Calculated properties

crystal, space group, case, functional, remark, result
Nb4Pd, Fmmm, -, HSE, -, density of states N(E) averaged over approximately E_F ± 0.4 eV 0.838 states/eV per atom
Zr2P, P4/nmm, -, LDA, -, density of states N(E) averaged over approximately E_F ± 0.4 eV 0.600 states/eV per atom
MnNi5Sn2N2, I4/mmm, -, r²SCAN, -, density of states N(E) averaged over approximately E_F ± 0.4 eV 0.440 states/eV per atom; near-E_F spin polarization 15.97 %; maximum phonon frequency at Γ (simulation cell) 591.7 cm-1; highest spin moment of any atom 2.967 μB
ZrAuPb, P-6m2, on the lattice of ZrAuGa, GGA-PBEsol, -, density of states N(E) averaged over approximately E_F ± 0.4 eV 0.531 states/eV per atom; maximum phonon frequency at Γ (simulation cell) 236.3 cm-1
CsCl-type PdIn, -, -, MS2, -, density of states N(E) averaged over approximately E_F ± 0.4 eV 0.335 states/eV per atom
In2Ga2NP2As, Pmm2, -, rSCAN, -, density of states N(E) averaged over approximately E_F ± 0.4 eV 0.027 states/eV per atom
HfZr5As8, I-4, -, r2SCAN+SOC, -, density of states N(E) averaged over approximately E_F ± 0.4 eV 0.202 states/eV per atom; mixing energy relative to Hf3As4 and Zr3As4 in the I-43d structure -0.020 meV/atom
Ru2AlGe, P4/mmm, -, LAK, -, density of states N(E) averaged over approximately E_F ± 0.4 eV 0.443 states/eV per atom
manganese diphosphide, P6/mmm, -, vdW-DF, not the ground state, density of states N(E) averaged over approximately E_F ± 0.4 eV 0.799 states/eV per atom; highest spin moment of any atom 3.732 μB
NaTlFe2S4, Cm, -, GGA-PBEsol, not the ground state; doubtful, density of states N(E) averaged over approximately E_F ± 0.4 eV 0.695 states/eV per atom; maximum phonon frequency at Γ (simulation cell) 451.1 cm-1
PtTe5, P-1, -, GGA-PBEsol, -, density of states N(E) averaged over approximately E_F ± 0.4 eV 0.436 states/eV per atom
PbSi7C2Ge6, Imm2, +1.6% uniaxial strain along [001], HSE, -, density of states N(E) averaged over approximately E_F ± 0.4 eV 0.151 states/eV per atom
Lu3ScB8, P6/mmm, (11-20)-plane biaxial strain: +2%, OFR2, -, density of states N(E) averaged over approximately E_F ± 0.4 eV 0.289 states/eV per atom; energy relative to the unstrained structure 11.81 meV/atom; average in-plane stress (σ_xx + σ_yy)/2 (tensile > 0) 8.532 GPa
Ti3MoGa2, P2/m, -, optB88-vdW, -, density of states N(E) averaged over approximately E_F ± 0.4 eV 0.614 states/eV per atom
SrCaAg4, Cm, -, GGA-PBEsol, -, density of states N(E) averaged over approximately E_F ± 0.4 eV 0.384 states/eV per atom; maximum phonon frequency at Γ (simulation cell) 165.1 cm-1; mixing energy relative to CaAg2 and SrAg2 in the Imma structure 6.133 meV/atom
NiRh3Al8, Pm-3m, -, HSE, -, density of states N(E) averaged over approximately E_F ± 0.4 eV 0.378 states/eV per atom
Ta2TiCo9, P-3m1, (0001)-plane biaxial strain: -3%, LDA, -, density of states N(E) averaged over approximately E_F ± 0.4 eV 1.184 states/eV per atom
Ba3CaMg2, P4/mmm, -, rVV10+U, -, density of states N(E) averaged over approximately E_F ± 0.4 eV 1.161 states/eV per atom
Mg3Co4Si4, I-43m, -, MS2, -, density of states N(E) averaged over approximately E_F ± 0.4 eV 0.421 states/eV per atom
V3Zn6Al2Ga, C2/m, at 2 GPa, HSE, -, density of states N(E) averaged over approximately E_F ± 0.4 eV 0.231 states/eV per atom
In7Sn2, P-31m, -, HSE12s+SOC, -, density of states N(E) averaged over approximately E_F ± 0.4 eV 0.414 states/eV per atom
Pt2PdGa, Fmmm, -, GGA-PBEsol, -, density of states N(E) averaged over approximately E_F ± 0.4 eV 0.607 states/eV per atom; Voigt–Reuss–Hill shear modulus 62.29 GPa; VRH Young's modulus 171.0 GPa; maximum phonon frequency at Γ (simulation cell) 238.3 cm-1; Poisson's ratio (Voigt–Reuss–Hill average) 0.372; aggregate compressional wave velocity V_P 4.364 km s⁻¹
In4Al2N3Sb3, P3m1, -, HISS, -, density of states N(E) averaged over approximately E_F ± 0.4 eV 0.127 states/eV per atom
Sc6IrRu3Tl2, I4mm, -, r²SCAN, -, density of states N(E) averaged over approximately E_F ± 0.4 eV 0.383 states/eV per atom; maximum phonon frequency at Γ (simulation cell) 321.9 cm-1; mixing energy relative to Sc3Ru2Tl and Sc3Ir2Tl in the P4/mmm structure -14.09 meV/atom
Y6Zn3AlGa2, Immm, uniaxial strain ε = +2.4% along [001], vdW-DF-cx, -, density of states N(E) averaged over approximately E_F ± 0.4 eV 0.650 states/eV per atom
Cu2InAuSn2, P-4m2, -, HISS+SOC, -, density of states N(E) averaged over approximately E_F ± 0.4 eV 0.259 states/eV per atom; mixing energy relative to CuInSn and CuAuSn in the P42/mmc structure -10.50 meV/atom
ZrMnCo3Cu, R3m, -, HSE, -, density of states N(E) averaged over approximately E_F ± 0.4 eV 0.399 states/eV per atom; near-E_F spin polarization -3.66 %; highest spin moment of any atom 3.850 μB
CdHgZn4Se2Te4, P2, -, optB88-vdW, -, density of states N(E) averaged over approximately E_F ± 0.4 eV 0.088 states/eV per atom
Mg6Ga3Si2Ge, C2, "-2.4% biaxial strain in the (001) plane, other dimensions held", r²SCAN, -, density of states N(E) averaged over approximately E_F ± 0.4 eV 0.172 states/eV per atom; energy relative to the unstrained structure 12.57 meV/atom; average in-plane stress (σ_xx + σ_yy)/2 (tensile > 0) -4.606 GPa
FePd4Au, Pmmm, -, v2-sregTM, -, density of states N(E) averaged over approximately E_F ± 0.4 eV 0.872 states/eV per atom; near-E_F spin polarization -31.65 %; highest spin moment of any atom 3.275 μB
TaNb2Si3C6, P3m1, on the lattice of TaTi2Si3C6, MN12-SX, -, density of states N(E) averaged over approximately E_F ± 0.4 eV 0.217 states/eV per atom
HfTiZr6Pd4, I4mm, -, HSE, -, density of states N(E) averaged over approximately E_F ± 0.4 eV 0.552 states/eV per atom; mixing energy relative to HfZr3Pd2 and TiZr3Pd2 in the P4mm structure 3.653 meV/atom